Calculated properties

Formula & System & Functional & Remark & Result \\
\hline
H-free a-SiO_xC_y with 9 at.% C (cell composition Si$_{42}$C$_{10}$O$_{64}$) & reaction Si-O + NH3 → Si-NH2 + H-O of one molecule with one Si-O bond, local geometry of one site selected for a low transition state: Si–O 1.67 Å, Si–O–Si 158°, 4 O nearest neighbours at the attacked Si, 2 Si at the leaving O & transition-state theory on r²SCAN+rVV10 & not checked against measurements; the glass is a bond-switching model; other bonds change too; no tunnelling or back reaction & reaction rate per bond at 400 °C in equilibrium with a gas reservoir at 1 bar (log10 of the value in s⁻¹) 7.0; reaction rate per bond at 900 °C in equilibrium with a gas reservoir at 1 bar (log10 of the value in s⁻¹) 6.5 \\
non-crystalline Zr$_2$Al$_2$O$_7$ & reaction Al-O + H2O → Al-OH + H-O of one molecule with one Al-O bond, at a representative 1.81 Å Al–O bond, with the attacked Al coordinated by 5 O, and the leaving O by 1 Al and 2 Zr at 112° and 133° to that bond & transition-state theory on r²SCAN+rVV10 & not checked against measurements; a learned potential made the glass; other bonds change too; may be several orders of magnitude too high; the search is unsure in glasses with a metal; rough, as the saddle's unstable mode wasn't resolved; the attacked bond doesn't fully break; a higher saddle may lie on the way; no tunnelling or back reaction & reaction rate per bond at 25 °C in equilibrium with a gas reservoir at 1 bar (log10 of the value in s⁻¹) -14.6 \\
hydrogenated amorphous silicon carbonitride (SiCN:H) with 21% H (modelled as Si46N32C26H28) & reaction Si-N + NH3 → Si-NH2 + H-N of one molecule with one Si-N bond, at one 1.73 Å bond picked as typical, with the attacked Si bonded to 1 H, 2 N and 1 C, and the leaving N to 3 Si at angles of 123° and 126° to the bond & transition-state theory on r²SCAN+rVV10 & not checked against measurements; the glass is a bond-switching model; other bonds change too; this glass's gap and easiest reactions may be those of defects; the attacked bond doesn't fully break; no tunnelling or back reaction & reaction rate per bond at 400 °C in equilibrium with a gas reservoir at 1 bar (log10 of the value in s⁻¹) -16.6; reaction rate per bond at 900 °C in equilibrium with a gas reservoir at 1 bar (log10 of the value in s⁻¹) -7.5 \\
amorphous SiN:H containing 20 at.% hydrogen (modeled as Si$_{44}$N$_{62}$H$_{26}$) & reaction Si-N + H2S → Si-SH + H-N of one molecule with one Si-N bond, at one 1.79 Å bond picked for a low transition state, for a low product and as typical, with the attacked Si bonded to 1 H and 3 N, and the leaving N to 1 H and 2 Si at angles of 109° and 136° to the bond & transition-state theory on r²SCAN+rVV10 & not checked against measurements; the glass is a bond-switching model; includes a lasting rearrangement of the glass; no tunnelling or back reaction & reaction rate per bond at 400 °C in equilibrium with a gas reservoir at 1 bar (log10 of the value in s⁻¹) 3.4; reaction rate per bond at 900 °C in equilibrium with a gas reservoir at 1 bar (log10 of the value in s⁻¹) 4.1 \\